Simulation summary

Calculations on the (010) surface of YIrGe (Pnma) (4.3 Å film) with HSE06 yield a DOS near EF (about ±0.2 eV) of 0.601 states/eV per atom.

With HISS, we obtain for a (010) thin film of La2OS2 (thickness: approx. 8 Å, indexing: ordered cell) an E_vac − E_VBM of 5.60 eV.

Calculations on a free-standing 2D crystal of ZrTi3Se8 (#166) (2L) with r²SCAN+D3(BJ) yield a calculated bandgap energy of 0.00 eV.

Calculations on a V_In× center (site 1 of 7) in In7GaAsSb7 (#1) (48-atom simulation cell) with HSE06 yield a calculated ε(lowest unoccupied) − ε(highest occupied) of 0.000 eV and a max. atomic spin moment ms of 0.113 μB.

Calculations on a P_As× center in Y6As2PTe3 (#2) (36-atom simulation cell) with r²SCAN+D3(BJ) yield a DOS near EF (about ±0.4 eV) of 0.337 states/eV per atom.

With r²SCAN, we obtain for a Sc_Zr× center in ScZrRuAg (#99) (supercell size: 32 atoms, reference: pure elements) a defect formation enthalpy ΔHf of -0.46 eV.

With HISS, we obtain for a (010)-oriented surface of CuAlSSe (#9) (d_slab = 11.5 Å) a calculated minimum direct energy gap of 3.499 eV.

Calculations on Sr4Ir2Cd3In (Cm) with HSE12s yield a DOS near EF (about ±0.4 eV) of 0.510 states/eV per atom and an excess enthalpy over a mechanical mixture of C2/m Sr2IrCd2 and C2/m Sr2IrIn2 of -4.948 meV/atom.

Calculations on a V_O× center (next to 1 Cu and 1 La) in BaLaCuO4 (#107) (35-atom simulation cell) with r²SCAN yield a DOS near EF (about ±0.4 eV) of 0.282 states/eV per atom.

With GGA-PBEsol, we obtain for a (10-10) thin film of Sr2RhGa6 (around 10 Å in thickness, indices relative to the ordered structure's axes, outermost Ga exchanged for In) a DOS near EF (about ±0.2 eV) of 0.496 states/eV per atom.

With HSE06+D3, we obtain for Sb2S2Te (#166) a cell length a of 3.999 Å, a c of 29.30 Å, a D_calc of 5.343 g/cm3, a mean nearest-neighbor separation of 2.755 Å and an average interlayer spacing of 9.767 Å.

Calculations on an Al_Hg center (site 2 of 2) in Cd4Hg2Se5Te (#156) (1 in every 6 substituted) with vdW-DF3-opt1 yield a ΔE_sub of -1.17 eV.

Calculations on NbVSn2S6Se2 (#8) with r²SCAN yield a ΔEf of -0.74 eV/atom.

With HSE03, we obtain for Pb4SnSTe4 (#8) a calculated minimum direct energy gap of 0.671 eV.

With r²SCAN, we obtain for BaSrCa2Sb2O (#107) an atomic volume of 29.3 A^3/atom.

With SevenNet-l3i5 (machine-learned potential), we obtain for La3YAg4O4 (#107) an atomic volume of 21.9 A^3/atom.

With HSE06, we obtain for a (11-20)-oriented surface of Nb4InC2Bi (#187) (d_slab = 8.1 Å) a DOS near EF (about ±0.2 eV) of 0.432 states/eV per atom.

Calculations on a (11-20)-oriented surface of TlTaF6 (#166) (d_slab = 3.9 Å) with MS1 yield an E_vac − E_VBM of 8.82 eV.

With LDA, we obtain for a Rb_i× center in Rb2LiCdF6 (#225) (40-atom simulation cell) (remark: doubtful: the average over energy may be far from the value at the Fermi level itself, and can even change the other way) a DOS near EF (about ±0.4 eV) of 0.532 states/eV per atom.

With LDA+U, we obtain for a Cr_Y center in wakefieldite (yttrium vanadate) (1 in every 8 substituted) a total spin magnetic moment of the cell of 3 μB and a max. atomic spin moment ms of 2.924 μB.

With GGA-PBEsol, we obtain for CsRbKCdF5 (#44) a Hill-averaged shear modulus GH of 14.24 GPa, an aggregate Young's modulus Y (VRH) of 37.74 GPa, a largest normal-mode wavenumber at the simulation cell's Brillouin-zone center of 444.6 1/cm, an excess enthalpy over a mechanical mixture of Immm CsK2CdF5 and Immm CsRb2CdF5 of 2.350 meV/atom, a Poisson's ratio (Hill) of 0.325 and a polycrystalline P-wave velocity of 3.586 km s⁻¹.

Calculations on BaMg3Ga2 (#12) with MACE-MPA-0 (machine-learned potential) yield a lowest ω_opt(Γ) (< 0 if imaginary) of 57.89 1/cm.

Calculations on SrMgPd2 (#166) with HSE06 yield a DOS near EF (about ±0.2 eV) of 0.328 states/eV per atom and a ⟨vF⟩ of 8.033 10⁵ m/s.

Calculations on RbC (#62) with HSE06 yield a calculated bandgap energy of 4.88 eV.